When a neutral Cu interstitial (Cu(i)) in Cs2HF (R-3m, No. 166) (28-atom cell) is calculated with GGA-PBEsol, the greatest distance moved by any host atom is 0.898 angstrom.

We ran r2SCAN meta-GGA on neutral antisite Nb on the Si sublattice (Nb(Si)) (site 1 of 3) in NbSi3C4 (R3m, No. 160) (32-atom cell, from the pure elements) and found that its formation energy E_f is 1.60 eV.

When an As substitutional on Se (As(Se)) (site 3 of 3) in ordered GaSe0.75S0.25 (Pm, No. 6) (1 in 12) is calculated with HSE06 hybrid DFT, the calculated widest gap in the density of states around E_F is 1.450 eV and the calculated ε(lowest unoccupied) − ε(highest occupied) is 0.000 eV.

We ran RPBE on the (110) surface of MoReS2Te2 (Imm2) (10.0 Å film) and found that its E_vac − E_VBM is 4.45 eV.